| Crystal | Space group | Case | Method | Electron deformation potential [eV] |
|---|---|---|---|---|
| Ge3Te2Se | P3m1 | temperature: 900, bands: hse06, carriers: electrons, doping: 19 | strained cells' levels (r2SCAN, without spin-orbit coupling) | 3.0 |
| AgCu2AsS4 | I-42m | - | strained cells' levels (r2SCAN, without spin-orbit coupling) | 6.1 |
| KSnSb | P63mc | temperature: 600, bands: hse06, carriers: electrons, doping: 19 | strained cells' levels (r2SCAN, without spin-orbit coupling) | 2.5 |
| AgScTe2 | C2/m | - | strained cells' levels (r2SCAN, without spin-orbit coupling) | 1.2 |
| CsNbW2Se6 | P-62m | temperature: 600, bands: hse06, carriers: electrons, doping: 19 | strained cells' levels (r2SCAN, without spin-orbit coupling) | 4.3 |
| InSnAsSe | R3m | temperature: 300, bands: hse06, carriers: electrons, doping: 19 | strained cells' levels (r2SCAN, without spin-orbit coupling) | 1.6 |
| AgHg2AlTe4 | Pc | temperature: 300, bands: hse06, carriers: electrons, doping: 19 | strained cells' levels (r2SCAN, without spin-orbit coupling) | 5.9 |
| NaLaSn3Te5 | R3m | temperature: 600, bands: hse06, carriers: electrons, doping: 19 | strained cells' levels (r2SCAN, without spin-orbit coupling) | 2.9 |
| BePo | P6_3mc | temperature: 900, bands: hse06, carriers: electrons, doping: 19 | strained cells' levels (r2SCAN, without spin-orbit coupling) | 2.6 |
| Te5S | C2 | temperature: 900, bands: hse06, carriers: electrons, doping: 19 | strained cells' levels (r2SCAN, without spin-orbit coupling) | 2.0 |
| ordered CdSb0.5As0.5 | Pca2_1 | - | strained cells' levels (r2SCAN, without spin-orbit coupling) | 2.7 |
| ScSiSe3 | R-3 | temperature: 300, bands: hse06, carriers: electrons, doping: 19 | strained cells' levels (r2SCAN, without spin-orbit coupling) | 1.1 |